First-principles data

- gaseous ReO2(OH), name: hydroxodioxorhenium: PBE0-D3(BJ)//ωB97X-D3(BJ) (remark: not checked against measurements) vertical IE 9.59 eV, IE_ad 9.38 eV, electron affinity at the fixed neutral geometry 1.24 eV, adiabatic EA 1.82 eV, vertical detachment energy (VDE) of the anion 2.38 eV
- gaseous tBuCl, name: tert-butyl chloride: ωB97M-V//ωB97X-D3(BJ) vertical IE 10.64 eV
- gaseous GeCl2(OMe), name: dichloro(methoxo)germanium: CCSD(T)//ωB97X-D3(BJ) (remark: not checked against measurements) vertical IE 9.11 eV, IE_ad 7.94 eV, electron affinity at the fixed neutral geometry 2.52 eV, adiabatic EA 3.53 eV, vertical detachment energy (VDE) of the anion 4.39 eV
- gaseous IrCl2, name: iridium dichloride: ωB97M-V//ωB97X-D3(BJ) (remark: not checked against measurements) vertical IE 10.10 eV, IE_ad 10.08 eV, electron affinity at the fixed neutral geometry 2.88 eV, adiabatic EA 3.04 eV, vertical detachment energy (VDE) of the anion 3.14 eV
- gaseous PCl4, name: phosphorus tetrachloride: CCSD(T)//ωB97X-D3(BJ) (remark: not checked against measurements) vertical IE 8.72 eV, IE_ad 6.82 eV, electron affinity at the fixed neutral geometry 2.44 eV, adiabatic EA 3.71 eV, vertical detachment energy (VDE) of the anion 4.57 eV
- gaseous Co(acac)3, name: tris(acetylacetonato)cobalt: PBE0-D3(BJ)//ωB97X-D3(BJ) (remark: not checked against measurements) vertical IE 7.57 eV, IE_ad 7.43 eV, electron affinity at the fixed neutral geometry 0.56 eV, adiabatic EA 2.22 eV, vertical detachment energy (VDE) of the anion 3.21 eV
- gaseous CoCl(OH), name: chloro(hydroxo)cobalt: CCSD(T)//ωB97X-D3(BJ) (remark: not checked against measurements) vertical IE 10.27 eV, IE_ad 10.00 eV
- gaseous Si(SiH3)F2, name: difluoro(silyl)silicon: ωB97M-V//ωB97X-D3(BJ) (remark: not checked against measurements) vertical IE 8.37 eV, electron affinity at the fixed neutral geometry 1.34 eV, adiabatic EA 2.05 eV, vertical detachment energy (VDE) of the anion 2.51 eV